First-principles data

[transition-state theory on ωB97M-V//r2SCAN+rVV10] amorphous SiO2 with 4.1×10¹⁴ OH/cm², reaction Mo(CO)6 → Mo(CO)5* + CO at a full inhibitor layer of 2,2,6,6-tetramethyl-3,5-heptanedione (enol) (bound by Hthd + OH* → C11H19O2* + H2O; 1.4 per nm²), less one molecule per cell,, 1.45 nm² cell, gas at 10 Pa (remark: not checked against measurements; one patch of a glass that a learned potential made; the slab has a lower form; with estimated vibrations): Arrhenius activation energy for product desorption into the gas phase at 250 °C = 0.19 eV, log10 k_des (k_des in s⁻¹) for the gaseous product at 250 °C = 11.6
[r2SCAN+rVV10//rev-vdW-DF2] CH3O_ads on molybdenum (110) (remark: the same calculation in rev-vdW-DF2 missed its lab check): ΔEf (vs. CH4(g), H2O(g), H2(g)) = -0.57 eV
[rev-vdW-DF2//r2SCAN+rVV10] (110) surface of niobium carrying 0.8 F per nm² on the terrace, etch step *NbF3 + *F → NbF4(g) (the Nb is an adatom, and takes F from the terrace), 1.23 nm² cell (remark: not checked against measurements; the open-shell product is less sure): net reaction energy after product desorption = 3.32 eV, desorption energy (E_des) of the gas-phase product = 2.80 eV, desorption energy of the gaseous product relative to its most stable adsorbed state found = 3.43 eV
[LDA] aluminum-doped Ga0.75Sc0.25N, hexagonal BN-like polymorph with planarity enforced, 33.3% cation-site doping, stress-free, one quasi-random Ga20Al16Sc12N48 cell: unit-cell edge length a = 3.384 angstrom, unit-cell parameter c = 4.369 angstrom
[harmonic transition-state theory on optB88-vdW//rev-vdW-DF2] reaction cyclo[C(CH2CH3)(SiCl)CHCHCHCH]* → (EtCp)* + SiCl* on Ni/Si-terminated NiSi(010) (axes b < a < c) (remark: the same calculation in rev-vdW-DF2 missed its lab check on barriers): log10(k1/s⁻¹), forward step, T = 200 °C = 5.6, log10(k1/s⁻¹), forward step, T = 300 °C = 6.9, log10(k1/s⁻¹), forward step, T = 400 °C = 7.8, log10 kb (s⁻¹ per site, unit coverages) at 300 °C = 2.6
[r2SCAN ΔSCF on r2SCAN+rVV10 geometries] bare GaN (10-10) substrate, C atom (in CH3; bonded to 3 H, and to N of the surface) of reacted InMe3 (split into CH3In (on Ga and N), CH3 (on N) and CH3 (on Ga)), coverage 1.01 per nm² (remark: its lab check passed, but had no case like this; other products may be lower): binding energy Eb of the carbon 1s level with respect to the vacuum level of the surface without adsorbates (calibrated to one measured line) = 290.73 eV
[PBEsol] polar orthorhombic (Pca21) ZrO2 with Zn on 6.25% of the cation sites and compensating vacancies on 3.12% of the O sites, stress-free, one quasi-random Zr30Zn2O62 cell (remark: not checked against measurements): calculated Eg (counting any defect levels) = 3.55 eV
[LAK on r2SCAN geometries] amorphous indium gallium zinc oxide with an atomic ratio of In:Ga:Zn = 2:1:1, Ga atom (bonded to 4 O at 1.79 to 1.89 Å), defect-free, quenched sample 5 (remark: such values missed their lab check; a learned potential made the glass; the sign means little, as η is near 1): nuclear quadrupole coupling constant C_Q of ⁷¹Ga = 13.7 MHz
[PBEsol] tungsten (Im-3m, cubic), W-site Zn impurity at the edge dislocation (b = 1/2⟨111⟩), Burgers vector 1/2⟨111⟩, line along ⟨112⟩, glide plane (110), one defect per 7.7 Å of line: distance between Zn and its closest neighboring atom in the bulk = 2.75 angstrom, Löwdin partial charge of Zn in bulk material = 1.11 e
[B2GP-PLYP-D3(BJ)//ωB97X-D3(BJ)] the gas-phase dissociative ionization e⁻ + CHFBr2 → CHBr2⁺ + F + 2 e⁻ (remark: this method's mean absolute error is over its lab check's limit): reaction threshold energy from thermochemistry at 0 K = 12.53 eV
[r2SCAN] aluminum nitride, antisite N on the Al sublattice (N_Al), net spin 1 μB at charge -3 and 0 μB at charge -4, in a metastable form at charge -3 (remark: an unsure charge correction; such values missed their lab check): reorganisation energy λ for q = -3, starting at the q = -4 equilibrium geometry = 1.44 eV, reorganisation energy λ for q = -4, starting at the q = -3 equilibrium geometry = 1.11 eV
[r2SCAN+rVV10] InSe(1L)/Al2Te3(1L) stack (polar Al2Te3, α-In2Se3 prototype), 1×1 on 1×1 cells, the polar layer strained to fit, the polar layer's dipole away from InSe, which lies on its sixfold side (remark: not checked against measurements): binding energy per area between adjacent layers = 15.44 meV/Å², interlayer separation measured between the facing planes of atoms = 3.320 angstrom, V(top vacuum) − V(bottom vacuum) = -1.514 V, transferred electron density Δn from the polar layer to InSe = 1.69 ×10¹² cm⁻²